DFT results

r2SCAN+rVV10 run on clean Si(100)-p(2×2) with buckled dimers, gain peak (mostly the antisymmetric deformation of CH3 bonded to N) in the infrared difference spectrum (after less before, reacting groups only, field normal to the surface, 20 cm-1 line width) of the step Hf(NEtMe)4 → Hf(NEtMe)3* + NEtMe*, simulation cell of 1.2 nm² (remark: not checked against measurements; the product may have lower forms) finished: infrared intensity gained (per cell, as that of one line of the same height) = 7.5 km/mol